Computed values

Sn₂Ru₂BaB in P4/mmm / r2SCAN / first-neighbor distance r(Ru–B): 2.15 Å / first-neighbor distance r(Ru–Sn): 2.70 Å / first-neighbor distance r(Ba–B): 3.34 Å
Ca₁₂Sr in I4/mmm / r2SCAN / average Bader charge of Sr: 1.22 e
PuTl₂KF₆ in C2/m / HSE06 / computed minimum direct band gap: 2.16 eV
SnMn₅Cl₁₂ in C2/m / r2SCAN+U+rVV10 / Curie point Tc: 15 K / mean-field estimate of the ordering temperature: 25 K / Weiss temperature θW: 20 K / bandwidth of the spin-wave dispersion: 3.9 meV